DFT results

We ran PBEsol ΔSCF on r²SCAN+rVV10 geometries on a surface Y atom (bonded to 5 O, and to Cl of the adsorbate; 1.1 Å below the adsorbate-free surface's top heavy atom; Y-O 2.17 to 2.31 Å, Y-adsorbate Cl 2.74 Å; one of 4 alike) beside reacted HfCl4 (split into Cl3Hf (on O and Y) and Cl (on Y)) on pristine bixbyite-type Y2O3(111) (areal coverage of 0.52 per square nanometer) (remark: its lab check passed, but had no case like this; other products may be lower; less sure for a transition metal in a compound) and found that its Y 3d5/2 binding energy shift relative to the substrate peak is 0.07 eV.